First-principles data

[Mn(NH₂OH)(H₂O)₅]²⁺(aq), octahedral, sextet, ligand bound by 1 O on N, protonated at amine N; ligand, in any protonation state: hydroxylamine by ωB97M-V/SMD//B3LYP-D4 with no outer waters => Wiberg bond order from Mn to the ligand's O on N 0.24, lowest Wiberg bond order from Mn to water 0.13, highest Wiberg bond order from Mn to water 0.15